Calculated properties

## Ca1 N2 Ti1 (P4/nmm)
r2SCAN meta-GGA results
calculated bandgap energy: 1.18 eV